Calculated properties

At the AMSET without the carriers' screening of phonons (r²SCAN's bands fitted to HSE06's, with spin-orbit coupling) level, As2STe2 (space group No. 166) shows a Seebeck coefficient calculated with AMSET at 900 K and an electron concentration of 10¹⁹ cm⁻³ of -329 μV K⁻¹ and an intrinsic electron–polar-phonon scattering rate at 900 K of 101.8 per ps.
According to AMSET without the carriers' screening of phonons (r²SCAN's bands fitted to HSE06's, with spin-orbit coupling), Al2GeN4Zn (space group No. 31) (temperature: 900, bands: hse06, carriers: electrons, doping: 19) has a Seebeck coefficient calculated with AMSET at 900 K and an electron concentration of 10¹⁹ cm⁻³ of -249 μV K⁻¹, an AMSET-calculated power factor (PF) at 900 K, maximised over electron concentration of 4.3 μW/(cm K²), an AMSET-calculated best-axis power factor (PF) at 900 K, maximized over electron concentration of 4.4 μW/(cm K²), a thermoelectric power factor (PF) anisotropy ratio, best/worst axis, with electron doping optimised for the best axis (AMSET, T = 900 K) of 1.1 and a peak dimensionless figure of merit for electron carriers at 900 K with an assumed phonon thermal conductivity κph of 0.30.
At the AMSET without the carriers' screening of phonons (r²SCAN's bands fitted to HSE06's, with spin-orbit coupling) level, AlCu2InSe4 (space group No. 82) shows a Seebeck coefficient calculated with AMSET at 900 K and an electron concentration of 10¹⁹ cm⁻³ of -204 μV K⁻¹, an intrinsic electron–polar-phonon scattering rate at 900 K of 64.4 per ps and a ratio of POP to total scattering rate for electrons in the pristine crystal at T = 900 K of 93 %.
According to AMSET without the carriers' screening of phonons (r²SCAN's bands fitted to HSE06's, with spin-orbit coupling), AgAlTe4Zn2 (space group No. 121) has a Seebeck coefficient calculated with AMSET at 900 K and an electron concentration of 10¹⁹ cm⁻³ of -253 μV K⁻¹, an intrinsic electron–polar-phonon scattering rate at 900 K of 77.3 per ps, a ratio of POP to total scattering rate for electrons in the pristine crystal at T = 900 K of 89 % and a σ (AMSET, ne = 10¹⁹ cm⁻³, T = 900 K) of 118 S/cm.
According to AMSET without the carriers' screening of phonons (r²SCAN's bands fitted to HSE06's, with spin-orbit coupling), Cd4SeTe3 (space group No. 215) has a Seebeck coefficient calculated with AMSET at 900 K and an electron concentration of 10¹⁹ cm⁻³ of -172 μV K⁻¹, an intrinsic electron–polar-phonon scattering rate at 900 K of 97.8 per ps and a ratio of POP to total scattering rate for electrons in the pristine crystal at T = 900 K of 95 %.
According to AMSET without the carriers' screening of phonons (r²SCAN's bands fitted to HSE06's, with spin-orbit coupling), Lu6UO12 (space group R-3) has a Seebeck coefficient calculated with AMSET at 900 K and an electron concentration of 10¹⁹ cm⁻³ of -570 μV K⁻¹, an intrinsic electron–polar-phonon scattering rate at 900 K of 0 per ps and a ratio of POP to total scattering rate for electrons in the pristine crystal at T = 900 K of 0.00 %.
At the AMSET without the carriers' screening of phonons (r²SCAN's bands fitted to HSE06's, with spin-orbit coupling) level, Cd2Se3Zn (space group No. 36) (temperature: 900, bands: hse06, carriers: electrons, doping: 19) shows a Seebeck coefficient calculated with AMSET at 900 K and an electron concentration of 10¹⁹ cm⁻³ of -189 μV K⁻¹, an AMSET-calculated power factor (PF) at 900 K, maximised over electron concentration of 4.8 μW/(cm K²), an AMSET-calculated best-axis power factor (PF) at 900 K, maximized over electron concentration of 5.1 μW/(cm K²), a thermoelectric power factor (PF) anisotropy ratio, best/worst axis, with electron doping optimised for the best axis (AMSET, T = 900 K) of 1.1 and a peak dimensionless figure of merit for electron carriers at 900 K with an assumed phonon thermal conductivity κph of 0.33.
At the AMSET without the carriers' screening of phonons (r²SCAN's bands fitted to HSE06's, with spin-orbit coupling) level, Cu2Ga2SeTe3 (space group No. 5) shows a Seebeck coefficient calculated with AMSET at 900 K and an electron concentration of 10¹⁹ cm⁻³ of -267 μV K⁻¹ and an intrinsic electron–polar-phonon scattering rate at 900 K of 36.9 per ps.
At the AMSET without the carriers' screening of phonons (r²SCAN's bands fitted to HSE06's, with spin-orbit coupling) level, BeCdTe2 (space group No. 122) shows a Seebeck coefficient calculated with AMSET at 900 K and an electron concentration of 10¹⁹ cm⁻³ of -434 μV K⁻¹, an intrinsic electron–polar-phonon scattering rate at 900 K of 163.2 per ps, a ratio of POP to total scattering rate for electrons in the pristine crystal at T = 900 K of 87 % and a σ (AMSET, ne = 10¹⁹ cm⁻³, T = 900 K) of 32 S/cm.
At the AMSET without the carriers' screening of phonons (r²SCAN's bands fitted to HSE06's, with spin-orbit coupling) level, La2O4Zn (space group No. 138) (temperature: 900, bands: hse06, carriers: electrons, doping: 19) shows a Seebeck coefficient calculated with AMSET at 900 K and an electron concentration of 10¹⁹ cm⁻³ of -386 μV K⁻¹, an AMSET-calculated power factor (PF) at 900 K, maximised over electron concentration of 2.3 μW/(cm K²), an AMSET-calculated best-axis power factor (PF) at 900 K, maximized over electron concentration of 3.0 μW/(cm K²), a thermoelectric power factor (PF) anisotropy ratio, best/worst axis, with electron doping optimised for the best axis (AMSET, T = 900 K) of 3.5 and a peak dimensionless figure of merit for electron carriers at 900 K with an assumed phonon thermal conductivity κph of 0.18.
According to AMSET without the carriers' screening of phonons (r²SCAN's bands fitted to HSE06's, with spin-orbit coupling), Al2Cu2SeTe3 (space group No. 5) has a Seebeck coefficient calculated with AMSET at 900 K and an electron concentration of 10¹⁹ cm⁻³ of -284 μV K⁻¹, an intrinsic electron–polar-phonon scattering rate at 900 K of 54.2 per ps and a ratio of POP to total scattering rate for electrons in the pristine crystal at T = 900 K of 93 %.
At the AMSET without the carriers' screening of phonons (r²SCAN's bands fitted to HSE06's, with spin-orbit coupling) level, LaGaTe2 (space group R-3m) (temperature: 900, bands: hse06, carriers: electrons, doping: 19) shows a Seebeck coefficient calculated with AMSET at 900 K and an electron concentration of 10¹⁹ cm⁻³ of -469 μV K⁻¹, an AMSET-calculated power factor (PF) at 900 K, maximised over electron concentration of 14.9 μW/(cm K²), an AMSET-calculated best-axis power factor (PF) at 900 K, maximized over electron concentration of 19.5 μW/(cm K²), a thermoelectric power factor (PF) anisotropy ratio, best/worst axis, with electron doping optimised for the best axis (AMSET, T = 900 K) of 3.5 and a peak dimensionless figure of merit for electron carriers at 900 K with an assumed phonon thermal conductivity κph of 0.82.
According to AMSET without the carriers' screening of phonons (r²SCAN's bands fitted to HSE06's, with spin-orbit coupling), CdMg2Se5Zn2 (space group No. 5) (temperature: 900, bands: hse06, carriers: electrons, doping: 19) has a Seebeck coefficient calculated with AMSET at 900 K and an electron concentration of 10¹⁹ cm⁻³ of -222 μV K⁻¹, an AMSET-calculated power factor (PF) at 900 K, maximised over electron concentration of 4.2 μW/(cm K²), an AMSET-calculated best-axis power factor (PF) at 900 K, maximized over electron concentration of 4.3 μW/(cm K²), a thermoelectric power factor (PF) anisotropy ratio, best/worst axis, with electron doping optimised for the best axis (AMSET, T = 900 K) of 1.0 and a peak dimensionless figure of merit for electron carriers at 900 K with an assumed phonon thermal conductivity κph of 0.30.
According to AMSET without the carriers' screening of phonons (r²SCAN's bands fitted to HSE06's, with spin-orbit coupling), AlCuTe2 (space group No. 122) has a Seebeck coefficient calculated with AMSET at 900 K and an electron concentration of 10¹⁹ cm⁻³ of -486 μV K⁻¹ and an intrinsic electron–polar-phonon scattering rate at 900 K of 67.7 per ps.
According to AMSET without the carriers' screening of phonons (r²SCAN's bands fitted to HSE06's, with spin-orbit coupling), MgZn4Se5 (space group I-4) (temperature: 900, bands: hse06, carriers: electrons, doping: 19) has a Seebeck coefficient calculated with AMSET at 900 K and an electron concentration of 10¹⁹ cm⁻³ of -212 μV K⁻¹, an AMSET-calculated power factor (PF) at 900 K, maximised over electron concentration of 4.8 μW/(cm K²), an AMSET-calculated best-axis power factor (PF) at 900 K, maximized over electron concentration of 4.8 μW/(cm K²), a thermoelectric power factor (PF) anisotropy ratio, best/worst axis, with electron doping optimised for the best axis (AMSET, T = 900 K) of 1.0 and a peak dimensionless figure of merit for electron carriers at 900 K with an assumed phonon thermal conductivity κph of 0.34.
According to AMSET without the carriers' screening of phonons (r²SCAN's bands fitted to HSE06's, with spin-orbit coupling), rhombohedral Lu6MoO12 (space group R-3) (temperature: 900, bands: hse06, carriers: electrons, doping: 19) has a Seebeck coefficient calculated with AMSET at 900 K and an electron concentration of 10¹⁹ cm⁻³ of -615 μV K⁻¹, an AMSET-calculated power factor (PF) at 900 K, maximised over electron concentration of 0.3 μW/(cm K²), an AMSET-calculated best-axis power factor (PF) at 900 K, maximized over electron concentration of 0.5 μW/(cm K²), a thermoelectric power factor (PF) anisotropy ratio, best/worst axis, with electron doping optimised for the best axis (AMSET, T = 900 K) of 1.9 and a peak dimensionless figure of merit for electron carriers at 900 K with an assumed phonon thermal conductivity κph of 0.03.